Simulation summary

r2SCAN+rVV10 predicts that a freestanding (100)-oriented antipolar Pbca ZrO2 thin film with a thickness of 6 cation layers (indexed with a = 10.1 Å, b = 5.3 Å, c = 5.1 Å, slab cell relaxed in plane, per-area values normalized to the as-cut area, no adsorbates) (remark: not checked against measurements) has a lower principal in-plane strain from the bulk's lattice (positive if tensile) of -0.52 %, a higher principal in-plane strain from the bulk's lattice (positive if tensile) of 1.21 % and an energy gained by relaxing the in-plane lattice of 4.7 meV per cation.